When m-lithium zirconium oxide is calculated with LDA (remark: doubtful), the direction-averaged hole mass m$_h$ (harmonic mean) is 1.311 m_0. When O$_4$TaV [I4$_1$md, tetragonal] is calculated with PBEsol, the theoretical density is 7.534 g/cm3, the average nearest-neighbor distance ⟨d$_{NN}$⟩ is 1.970 Å, the cell parameter a is 6.627 Å, the lattice parameter c is 5.941 Å and the average nearest-neighbor distance at the 6-coordinate V site is 1.989 Å.